Simulation summary

adsorbed GaCl on alpha-cristobalite SiO2(101), 4.9 single SiOH/nm², molecularly adsorbed at 0.61 per nm² | ωB97M-V//r2SCAN+rVV10 (remark: the same calculation in r2SCAN+rVV10 missed its lab check) | E_ads (negative for stable adsorption) -0.65 eV
SiH2I2 adsorbed on β-Si3N4(0001) with 6.0 OH and 6.0 NH per nm², coverage 0.67 per nm², intact | RPBE-D3//r2SCAN+rVV10 (remark: not checked against measurements; the surface is metastable, as it has a lower form) | E_ads (negative for stable adsorption) -0.47 eV
cyclic CH2CH2CH2CH2CHCH adsorbed on Si-terminated Mo5Si3(110) | rev-vdW-DF2 (remark: this method missed its lab check) | adsorption energy (negative values indicate binding) -1.44 eV | energy of formation from CH4(g) and H2(g) 3.79 eV
Mo((CH3)3CN)2(N(CH3)2)2 adsorbed on Mo(321) | r2SCAN+rVV10//rev-vdW-DF2 (remark: the same calculation in rev-vdW-DF2 missed its lab check; some starts fell apart, so it may be short-lived) | adsorption energy (negative values indicate binding) -5.31 eV | formation energy relative to Mo(s), CH4(g), NH3(g) and H2(g) 6.69 eV
HNMe2 adsorbed on Si(111), with one H on each top Si atom, coverage 0.87 per nm², intact | RPA@PBEsol//r2SCAN+rVV10 (remark: not checked against measurements) | E_ads (negative for stable adsorption) -0.19 eV
AlH2(EtCp) adsorbed on Al/Ir-terminated IrAl(110) | RPBE//rev-vdW-DF2 (remark: the same calculation in rev-vdW-DF2 missed its lab check; a bond is so stretched that an adsorbate may be little more than its pieces; a pose with a barely broken bond is lower; some starts fell apart, so it may be short-lived) | adsorption energy (negative values indicate binding) -1.89 eV | formation energy (reference species: Al(s), CH4(g), H2(g)) 6.77 eV
HF on Si0.5Ge0.5(100) whose Si–Ge dimers carry OH on Si and H on Ge, alternating sides along the row, molecularly adsorbed at 0.82 per nm² | RPBE-D3//r2SCAN+rVV10 (remark: not checked against measurements; one random arrangement of the alloy) | E_ads (negative for stable adsorption) -0.56 eV
NH3 adsorbed on Ru(0001) precovered with 2.0 tmm per nm², 1.02 nm² cell, tmm: trimethylenemethane | optB88-vdW//rev-vdW-DF2 (remark: the same calculation in rev-vdW-DF2 missed its lab check on clean surfaces) | adsorption energy (negative values indicate binding) -0.88 eV | weakening of adsorption relative to the clean surface (positive if weaker) 0.29 eV
RuO4 adsorbate on (2×1)-reconstructed diamond(100) terminated by one H per surface dimer atom, molecularly adsorbed at 0.99 per nm² | r2SCAN+rVV10 (remark: not checked against measurements; the gap nearly closes, so it's sensitive to the cell and method) | E_ads (negative for stable adsorption) -0.45 eV
BH2Cl adsorbed on Rh(111) | optB88-vdW//rev-vdW-DF2 (remark: the same calculation in rev-vdW-DF2 missed its lab check; some starts fell apart, so it may be short-lived) | adsorption energy (negative values indicate binding) -2.07 eV | ΔEf (vs. BH3(g), HCl(g), H2(g)) -3.03 eV
SiCl4 adsorbate on a bare m-ZrO2(001) slab, molecularly adsorbed at 0.93 per nm² | RPBE-D3//r2SCAN+rVV10 (remark: not checked against measurements; the surface is metastable, as it has a lower form; at best metastable, as a reacted form is lower in r2SCAN+rVV10) | E_ads (negative for stable adsorption) -1.08 eV
adsorbed AlBr2Cl on Al/Sc-terminated Al3Sc(111) | rev-vdW-DF2 (remark: this method missed its lab check) | adsorption energy (negative values indicate binding) -2.00 eV | formation energy relative to Al(s), HBr(g), HCl(g) and H2(g) -4.99 eV
OH adsorbed on a freestanding MoS2 monolayer with one S vacancy per 16 top-layer S sites, molecularly adsorbed at 0.72 per nm² | RPBE-D3//r2SCAN+rVV10 (remark: not checked against measurements) | E_ads (negative for stable adsorption) -3.37 eV
AlMe2Cl adsorbed on bare anatase TiO2(101), molecularly adsorbed at 0.86 per nm² | HSE06-D3//r2SCAN+rVV10 (remark: not checked against measurements; counts from the monomer, though the vapour can be largely dimers) | E_ads (negative for stable adsorption) -2.24 eV
GeH2 adsorbed on hydroxylated α-Al2O3(0001), with 15.3 bridging OH per nm², coverage 0.73 per nm², intact | rev-vdW-DF2//r2SCAN+rVV10 (remark: not checked against measurements) | E_ads (negative for stable adsorption) -1.49 eV
NHNH adsorbed on Mo/N-terminated β-Mo2N(001) | RPBE//rev-vdW-DF2 (remark: the same calculation in rev-vdW-DF2 missed its lab check) | adsorption energy (negative values indicate binding) -2.55 eV | energy of formation from NH3(g) and H2(g) 0.70 eV